| Crystal | Space group | Case | Method | Result |
|---|---|---|---|---|
| Al5BN6 | P3m1 | - | HSEsol | computed electronic band gap 5.5 eV |
| ordered Cd<sub>0.25</sub>Hg<sub>0.25</sub>Zn<sub>0.5</sub>Te | Cm, #8 | - | PBE | computed electronic band gap 0.3 eV |
| LiCaZn<sub>2</sub> | F-43m, #216 | - | PBEsol | theoretical density 4.024 g cm⁻³; average nearest-neighbor distance 2.878 Å; a-axis lattice constant 6.645 Å; average of the 8 shortest interatomic distances from the Zn site 2.878 Å |
| ordered Sn<sub>0.25</sub>Si<sub>0.25</sub>Ge<sub>0.5</sub> | P3m1, #156 | P3m1 order with 17% unlike pairs | PBEsol | formation enthalpy 0.1 eV/atom |